Simulation summary

At the DFT (r2SCAN) level, an O atom (bonded to 3 In and 1 Ga; to 2 In and 1 Ga without the defect; 2.51 Å from the defect) at an O vacancy holding one H (charge -1; as H on metal; the missing O was bonded to 2 In and 1 Ga; nearest metals Ga at 1.9 Å, In at 2.0 Å, In at 2.2 Å, Zn at 3.3 Å and Zn at 3.4 Å) in a-InGaZnO$_{4}$ at a low density of 4.75 g/cm³ (remark: such values missed their lab check; a learned potential made the glass; the structure isn't a minimum in HSE06; metals trap two of the electrons, and in HSE06 such forms are almost never as stable as charge +1) shows a ¹⁷O quadrupole coupling constant (C_Q) of 3.16 MHz and a η$_{Q}$ of 0.72.